First-principles data

We ran r2SCAN on Ca₂MgGe₂O₇ [P4̄2₁m, #113] and found that its theoretical band gap is 4.32 eV.
When NaLa(CO₃)₂ [Pmc2₁, #26] is calculated with r2SCAN, the ρ_calc is 3.91 g/cm^3, the E_hull (compound itself excluded from the hull) is -35 meV per atom and the cohesive energy is 6.04 eV atom⁻¹.
We ran r2SCAN+rVV10 on Ce3GeTe2 [C2/m] and found that its formation energy is -1.50 eV atom⁻¹.
We ran HSE06 on CaZn₃O₄ [Pm3̄m, #221] and found that its theoretical band gap is 2.40 eV.
We ran r2SCAN on Ni8Ge [I4/mmm] and found that its energy cost of the most favourable interchange of two atoms of different species is 0.00 eV.
When the (01-11) surface of GeTe2 [P-3m1] is calculated with r2SCAN+rVV10, the surface energy is 0.36 J/m².
We ran r2SCAN on the (111̄) surface of beryllium diphosphide (BeP₂) [C2/c, #15] and found that its ionization potential (IP) is 5.17 eV.
When the PuNi3-type NdIr₃(011̄5) surface is calculated with r2SCAN, the surface energy is 2.06 J/m².
When Sr₂H₃I [P3̄m1, #164] is calculated with HSE06, the theoretical direct band gap is 3.61 eV and the theoretical SOC-corrected band gap is 3.02 eV.
We ran HSE06 on SrTi(AsO₄)₂ [C2/m, #12] and found that its theoretical direct band gap is 4.23 eV, its theoretical SOC-corrected band gap is 4.22 eV, its ρ_calc is 4.07 g/cm^3 and its E_hull (compound itself excluded from the hull) is 10 meV per atom.
We ran r2SCAN on the MgHgZn₂S₄(110) surface [I4̄2m, #121] and found that its surface energy is 0.49 J/m².
We ran r2SCAN on Sc₂RhGa [P4/mmm, #123] and found that its B0 is 110 GPa.
We ran PBEsol on CrP4 [C2/c] and found that its total magnetic moment per atom is 0.00 μB per atom.
We ran r2SCAN on Fᵢ in Fe₁₅Ir [Pm3̄m, #221] and found that its V(host + one F atom) − V(host) is 16.7 Å3 and its net spin moment change of the simulation cell after inserting one fluorine atom is 1.9 Bohr magnetons.
We ran BEEF-vdW, on RPBE's structures on the RbMn₄O₈(101̄) surface [C2/m, #12] and found that its BEEF-vdW hydrogen adsorption energy E_ads is -0.71 eV, its BEEF-vdW oxygen adsorption energy E_ads is 1.89 eV and its ΔE_H* − ΔE_O* from BEEF-vdW is -2.60 eV.
We ran r2SCAN on Ni₄Zn₃Si [Im3̄m, #229] and found that its B0 is 185 GPa.